Computed values

Interstitial Cl in HgGaSbTe (R3m) was studied in a hydrogen-like model (on r2SCAN+rVV10's band mass) (remark: a hydrogen-like estimate), where its donor depth below E_c equals 0.00 eV and its min(E_T − E_V, E_C − E_T) for the deepest defect level equals 0.00 eV.

Interstitial Li in In7AlSb8 (F-43m) was studied in a hydrogen-like model (on r2SCAN+rVV10's band mass) (remark: a hydrogen-like estimate), where its donor depth below E_c equals 0.00 eV and its min(E_T − E_V, E_C − E_T) for the deepest defect level equals 0.00 eV.

Within r2SCAN+rVV10, against HSE06's band edges, an In_Se center in Te3SeO8 (P-1) is found to have a donor depth below E_c of 2.98 eV, an acceptor ionisation energy (E_A − E_V) of 0.99 eV and a min(E_T − E_V, E_C − E_T) for the deepest defect level of 1.16 eV.

Within r2SCAN, against HSE06's band edges, Cr on Cu's site in Cu2ZnSiSe2S2 (C2) is found to have a donor depth below E_c of 1.09 eV, a min(E_T − E_V, E_C − E_T) for the deepest defect level of 0.97 eV, a defect emission peak energy of 0.93 eV and a defect capture barrier E_b (classical) of 1.34 eV.

An Ag_Ga center in gallium tantalate (Pnc2) was studied in r2SCAN, against HSE06's band edges, where its donor depth below E_c equals 3.81 eV, its acceptor ionisation energy (E_A − E_V) equals 1.99 eV and its min(E_T − E_V, E_C − E_T) for the deepest defect level equals 2.38 eV.

A Mg_Rh center in RhSe2Cl7 (P21/c) was studied in r2SCAN+rVV10, against HSE06's band edges, where its donor depth below E_c equals 2.17 eV, its acceptor ionisation energy (E_A − E_V) equals 1.42 eV and its min(E_T − E_V, E_C − E_T) for the deepest defect level equals 1.42 eV.

Within r2SCAN, against HSE06's band edges, an As_Th center in Mo6Th2SrK2O24 (P-1) is found to have a donor depth below E_c of 1.98 eV, an acceptor ionisation energy (E_A − E_V) of 2.04 eV and a min(E_T − E_V, E_C − E_T) for the deepest defect level of 1.98 eV.

Within r2SCAN, against HSE06's band edges, a Ru_V center in magnesium orthovanadate (Cmce) is found to have a donor depth below E_c of 2.27 eV, an acceptor ionisation energy (E_A − E_V) of 3.80 eV, a min(E_T − E_V, E_C − E_T) for the deepest defect level of 2.27 eV, a defect emission peak energy of 1.81 eV and a defect capture barrier E_b (classical) of 0.93 eV.

Within r2SCAN, against HSE06's band edges, an Ag_i center in GeSi7O16 (P3121) is found to have a donor depth below E_c of 2.21 eV, an acceptor ionisation energy (E_A − E_V) of 5.09 eV and a min(E_T − E_V, E_C − E_T) for the deepest defect level of 2.21 eV.

A Co_Fe center in marcasite iron ditelluride was studied in a hydrogen-like model (on r2SCAN's band mass) (remark: a hydrogen-like estimate), where its donor depth below E_c equals 0.01 eV and its min(E_T − E_V, E_C − E_T) for the deepest defect level equals 0.01 eV.

Within r2SCAN, against HSE06's band edges, a Sb_Ge center in Sn3GeO5 (P21) is found to have a donor depth below E_c of 1.88 eV, an acceptor ionisation energy (E_A − E_V) of 0.45 eV and a min(E_T − E_V, E_C − E_T) for the deepest defect level of 0.45 eV.

Within r2SCAN, against HSE06's band edges, interstitial N in AgInS2 (Pna21) is found to have a donor depth below E_c of 0.96 eV and a min(E_T − E_V, E_C − E_T) for the deepest defect level of 0.64 eV.

Within r2SCAN, against HSE06's band edges, Ru on Ti's site in TiGeO4 (Cmmm) is found to have a donor depth below E_c of 1.48 eV, an acceptor ionisation energy (E_A − E_V) of 2.19 eV and a min(E_T − E_V, E_C − E_T) for the deepest defect level of 1.41 eV.

Within r2SCAN, against HSE06's band edges, Mn on Mg's site in Mg2GaSbN4 (Pmn21) is found to have a donor depth below E_c of 1.23 eV and a min(E_T − E_V, E_C − E_T) for the deepest defect level of 1.23 eV.

A Br_i center in SnSe5 (C2/m) was studied in a hydrogen-like model (on r2SCAN+rVV10's band mass) (remark: a hydrogen-like estimate), where its donor depth below E_c equals 0.00 eV and its min(E_T − E_V, E_C − E_T) for the deepest defect level equals 0.03 eV.

Within a hydrogen-like model (on r2SCAN+rVV10's band mass), a Si_i center in Bi4As2S3 (P-3m1) (remark: a hydrogen-like estimate) is found to have a donor depth below E_c of 0.00 eV and a min(E_T − E_V, E_C − E_T) for the deepest defect level of 0.02 eV.

Within a hydrogen-like model (on r2SCAN's band mass), a Ga_Be center in BeCd3S4 (I-42m) (remark: a hydrogen-like estimate) is found to have a donor depth below E_c of 0.04 eV and a min(E_T − E_V, E_C − E_T) for the deepest defect level of 0.04 eV.

A Be_i center in La2O4 (C2/m) was studied in r2SCAN, against HSE06's band edges, where its donor depth below E_c equals 3.49 eV and its min(E_T − E_V, E_C − E_T) for the deepest defect level equals 1.79 eV.

Within r2SCAN, against HSE06's band edges, a Se_i center in Zr7Sr2O16 (R-3) is found to have a donor depth below E_c of 3.23 eV, an acceptor ionisation energy (E_A − E_V) of 3.09 eV and a min(E_T − E_V, E_C − E_T) for the deepest defect level of 2.57 eV.

A Ni_i center in ZnCu2GeTe3S (Cm) was studied in r2SCAN+rVV10, against HSE06's band edges, where its donor depth below E_c equals 0.31 eV and its min(E_T − E_V, E_C − E_T) for the deepest defect level equals 0.17 eV.

Interstitial Li in AgGeSiP3 (Cm) was studied in a hydrogen-like model (on r2SCAN's band mass) (remark: a hydrogen-like estimate), where its donor depth below E_c equals 0.02 eV and its min(E_T − E_V, E_C − E_T) for the deepest defect level equals 0.02 eV.

Within r2SCAN+rVV10, against HSE06's band edges, a Fe_i center in Ga2BaSb2 (Pnma) is found to have a donor depth below E_c of 0.06 eV and a min(E_T − E_V, E_C − E_T) for the deepest defect level of 0.06 eV.

A Ca_Zr center in monoclinic zirconia was studied in r2SCAN, against HSE06's band edges, where its donor depth below E_c equals 4.58 eV, its acceptor ionisation energy (E_A − E_V) equals 1.17 eV and its min(E_T − E_V, E_C − E_T) for the deepest defect level equals 1.17 eV.

Within a hydrogen-like model (on r2SCAN's band mass), interstitial Na in perovskite BaZrS3 (Pnma) (remark: a hydrogen-like estimate) is found to have a donor depth below E_c of 0.00 eV and a min(E_T − E_V, E_C − E_T) for the deepest defect level of 0.00 eV.